| formula | symmetry | system | theory | remark | result |
|---|---|---|---|---|---|
| wurtzite AlN | P63mc | Er on Al's site, neutral, 1e20 defects/cm³, averaged over directions | PBEsol (partly with r²SCAN force constants) + T-matrix and Boltzmann transport | the same calculation in r2SCAN missed its lab check | LTC at 300 K with a 20 nm boundary MFP 28.1 W m⁻¹ K⁻¹; LTC at 300 K with a 100 nm boundary MFP 56.2 W m⁻¹ K⁻¹; LTC at 300 K with a 1000 nm boundary MFP 80.1 W m⁻¹ K⁻¹ |
| 4H-SiC | P6_3mc, #186 | N at the C position, polytype 4H, site C_h, q = +1, N_def = 1E20 cm^-3, carrier scattering excluded, direction-averaged | r²SCAN + T-matrix and Boltzmann transport | this method missed its lab check on dopants that give free carriers | lattice thermal conductivity at 300 K with defect scattering from the mass difference only 428 W m⁻¹ K⁻¹ |